PbHfO4 (Cmmm) | r2SCAN+rVV10 | net moment: 0.00 μB/atom
BaSrSnO4 (I4mm) | r2SCAN+rVV10 | net moment: 0.00 μB/atom
KBiO3 (R-3) | r2SCAN meta-GGA | net moment: 0.00 μB/atom
ZrTe (P-6m2) | GGA-PBE | net moment: 0.00 μB/atom
ThOsGe$_{2}$ (Immm) | r2SCAN meta-GGA | net moment: 0.00 μB/atom
cubic TbNi₄Sn (F4̄3m, No. 216) | r2SCAN meta-GGA (remark: 4f moments left out) | net moment: 0.00 μB/atom
Mg2HfZrAs4 (I-4m2) | r2SCAN meta-GGA | net moment: 0.00 μB/atom
MgBi (R$\bar{3}$m) | r2SCAN meta-GGA | net moment: 0.00 μB/atom
Cs3(HF2)2I (Amm2) | r2SCAN+rVV10 | net moment: 0.00 μB/atom
Y$_{2}$O$_{2}$(CN$_{2}$) (P$\bar{3}$m1) | r2SCAN meta-GGA | net moment: 0.00 μB/atom
BaPtAl (P2$_{1}$3) | r2SCAN meta-GGA | net moment: 0.00 μB/atom
CsRbCo$_{2}$O$_{4}$ (I$\bar{4}$) | r2SCAN+U | net moment: 0.00 μB/atom
PbZrMo$_{2}$S$_{6}$ (P6$_{3}$/mcm) | r2SCAN meta-GGA | net moment: 0.00 μB/atom
Ti$_{2}$RuPd (Fm$\bar{3}$m) | r2SCAN+rVV10 | net moment: 0.00 μB/atom
Rb$_{2}$ZrO$_{3}$ (Cmcm) | r2SCAN+rVV10 | net moment: 0.00 μB/atom
ErHS (P4/nmm) | r2SCAN meta-GGA (remark: 4f moments left out) | net moment: 0.00 μB/atom
K$_{2}$SrBr$_{3}$Cl (P$\bar{4}$) | r2SCAN meta-GGA | net moment: 0.00 μB/atom
Ac$_{2}$Pd$_{2}$Hg (Cmmm) | r2SCAN+rVV10 | net moment: 0.00 μB/atom
Nd$_{2}$O$_{2}$Te (I4/mmm) | r2SCAN meta-GGA (remark: 4f moments left out) | net moment: 0.00 μB/atom
cubic perovskite CsCaF$_{3}$ (Pm$\bar{3}$m) | r2SCAN+rVV10 | net moment: 0.00 μB/atom
GeS$_{3}$Cl (R32) | r2SCAN+D4 | net moment: 0.00 μB/atom
Cu$_{2}$ZnO$_{4}$ (I4$_{1}$/amd) | r2SCAN meta-GGA | net moment: 0.00 μB/atom
ZrCuAl5 (P4/mmm) | r2SCAN meta-GGA | net moment: 0.00 μB/atom
TlHfSe$_{2}$ (R$\bar{3}$m) | r2SCAN+rVV10 | net moment: 0.00 μB/atom